- Ba3LaY3O9 (R3): r2SCAN calculated band gap 4.10 eV
- SnAuAgIn (I-4m2): r2SCAN+rVV10 (remark: doubtful) mean Fermi velocity 10.15 10⁵ m/s
- Cd2HgSSe2 (Cmc21, #36): r2SCAN+D3(BJ) hole mass (harmonic mean over directions) 0.230 m_e
- LiTl4Br3I2 (C2/m): PET-MAD-S 1.6 (machine-learned potential) shear modulus (Hill average) 6.32 GPa, Young's modulus (Hill average) 16.31 GPa, Poisson's ratio (Hill average) 0.290, longitudinal speed of sound in a polycrystal 1.893 km/s, transverse speed of sound in a polycrystal 1.030 km/s, elastic Debye temperature 102.9 K
- ZrMoSe4 (P-6m2, #187): rVV10 volume 23.7 Å³/atom
- Tl3Ga3SSe5 (Cm): r2SCAN+D3(BJ) volume 27.3 Å³/atom
- VPt (Pm-3m), on the lattice of VRu: PET-OMat-S (machine-learned potential) (remark: without LO-TO splitting) highest zone-center phonon 169 cm-1
- PSe2S3F (P1, #1): BEEF-vdW (remark: doubtful: it relaxed to a cell whose proportions differ from the given one's by over 8%) hole mass (harmonic mean over directions) 0.641 m_e